DFT results

* monoclinic Cd6SeSTe4 (C2, No. 5), on the lattice of Hg6SeSTe4: DFT-HSE06 computed lowest direct bandgap 0.441 eV
* rhombohedral Al6Si5 (R-3c, No. 167), -0.8% biaxial strain in the (0001) plane: DFT-PBEsol computed lowest direct bandgap 0.849 eV